Calculations on trinickel silicide (space group No. 221) (L12, pulled along [110], free to relax laterally and in shear) with DFT (PBEsol) (remark: past the first instability in r2SCAN) yield a tensile stress (true) at 5% extension of 11.6 GPa, a tensile stress (true) at 7.5% extension of 14.5 GPa, a tensile stress (true) at 8.8% extension of 15.2 GPa, a tensile stress (true) at 10% extension of 15.4 GPa, a tensile stress (true) at 11.2% extension of 15.1 GPa and a tensile stress (true) at 12.5% extension of 14.4 GPa. With RPBE, we obtain for silica (space group No. 92) (α-cristobalite type, uniaxial-stress tension in the [001] direction, remaining stresses relaxed) (remark: past the first instability in r2SCAN) a tensile stress (true) at 5% extension of 2.55 GPa, a tensile stress (true) at 7.5% extension of 3.88 GPa, a tensile stress (true) at 10% extension of 5.38 GPa, a tensile stress (true) at 12.5% extension of 7.50 GPa, a tensile stress (true) at 13.8% extension of 8.98 GPa and a tensile stress (true) at 15% extension of 10.3 GPa. With DFT (PBEsol), we obtain for an ordered alloy with Sc on 1 of 16 Mo sites in molybdenum (space group No. 229) (neutral Mo₁₅Sc supercell, space group Pm-3m, uniaxial tension along [100], transverse stresses relaxed) a tensile stress (true) at 13.2% extension of 28.0 GPa, a tensile stress (true) at 15% extension of 27.5 GPa and a tensile stress (true) at 17.5% extension of 25.6 GPa. Calculations on zinc selenide (space group No. 216) (tensile loading in the [111] direction, uniaxial stress state) with RPBE yield a tensile stress (true) at 12.5% extension of 6.68 GPa and a tensile stress (true) at 15% extension of 5.68 GPa.